compound & system & theory & remark & result \\
\hline
chlorinated (0001) surface of α-Al2O3 bearing 5.1 terminal chlorine atoms and 5.1 bridging OH groups per square nanometer & etch step *AlCl + HCl(g) → *AlCl-Cl + H (on 1 O) (HCl splitting its H-Cl bond), 1.37 nm² cell & rev-vdW-DF2//r2SCAN+rVV10 & not checked against measurements & pre-reaction adsorption energy (negative = favorable) -0.19 eV; energy change on forming the product from the separated reactants -0.04 eV; ΔE_min of the same dissociation, separated reactants → lowest product found, any bonding -0.16 eV \\
clean GaAs(111)B-2×2 & reaction HCl(g) → Cl* + H* (dissociative adsorption) at two atoms of one trimer (bare As and bare As), 1.66 nm² cell & rev-vdW-DF2//r2SCAN+rVV10 & not checked against measurements & adsorption energy prior to reaction, negative for binding -0.31 eV; E(product) − E(separated reactants) 0.94 eV; product energy referenced to the separated reactants, at the energetically preferred site found 0.94 eV \\
monoclinic HfO2(-111), bare & reaction TaCl5 → TaCl4* + Cl* (dissociative adsorption), 1.31 nm² cell & rev-vdW-DF2//r2SCAN+rVV10 & not checked against measurements & adsorption energy prior to reaction (negative values indicate binding) -3.05 eV; E(product) − E(separated reactants) -3.15 eV; ΔE from isolated reactants to the product in its lowest-energy configuration found -3.37 eV \\
(2×1)-reconstructed Si(100) surface with each dimer atom capped by a single H & etch step (*Si)2(*SiH)SiF + HF(g) → (*Si)(*SiH)SiF2 + *SiH (HF breaking the Si-Si back bond; doped with P; P in place of a subsurface Si, two bonds from the site), 1.18 nm² cell & HSE06-D3(BJ)//r2SCAN+rVV10 & not checked against measurements; a state is metallic, and so sensitive to the k-mesh; its electronic state is in doubt & pre-reaction adsorption energy (negative = favorable) -0.34 eV; net energy change from non-interacting reactants to product at the preferred site among those tested -0.65 eV \\
Si0.5Ge0.5(100)-(2×1) with one Cl per dimer atom & etch step Cl2(g) → 2 Cl (together on the site's own Si), with the surface's Ge-Si (the named bond) and Si-Cl parted, and Ge-Cl formed (the first reaction of Cl2 near the Si-Ge back bond of (*Ge)(*Si)SiCl2; once the site has reacted with 1 Cl2), 1.22 nm² cell & HSE06-D3(BJ)//r2SCAN+rVV10 & not checked against measurements; includes the strain of a crowded layer; one random arrangement of the alloy & pre-reaction adsorption energy, negative for a bound state -0.22 eV; energy of the product relative to the separated reactants -2.16 eV \\
bare Pt(111) & reaction Ru(dmbd)(CO)3 → Ru(dmbd)(CO)2* + CO* (dissociative adsorption; dmbd = 2,3-dimethylbutadiene), 1.07 nm² cell & r2SCAN+rVV10 & not checked against measurements; a bond of the adsorbed molecule has already changed; its electronic state is in doubt & adsorption energy prior to reaction, negative for binding -3.08 eV \\
hydroxylated MgO(111), with 13.1 bridging OH per nm² & reaction O-H* + Ti(NMe2)4 → O-Ti(NMe2)3* + HNMe2 (first ligand exchange), 0.91 nm² cell & RPBE//r2SCAN+rVV10 & not checked against measurements & adsorption energy prior to reaction (negative values indicate binding) 0.66 eV; reaction energy from separated reactants to separated products 0.44 eV; energy of reaction ΔEr at the most favourable site studied (reactants and products both separated) 0.73 eV; ΔE (separated reactants → adsorbed products, before desorption) 1.72 eV; volatile by-product desorption energy -1.28 eV \\
SiO2(101) (α-cristobalite, 4.9 single silanols/nm²) & reaction Mg-O-H* + Zr(NMe2)4 → Mg-O-Zr(NMe2)3* + HNMe2 (next cycle's ligand exchange; following O-H* + MgCp2 → O-Mg(C5H5)* + CpH and then O-Mg(C5H5)* + H2O → O-Mg(OH)* + CpH; the grafted Mg is bonded to two O and one OH of the surface), 1.63 nm² cell & HSE06-D3(BJ)//r2SCAN+rVV10 & not checked against measurements; includes a rearrangement of the surface; the starting surface has a lower form & adsorption energy prior to reaction (negative values indicate binding) -2.00 eV \\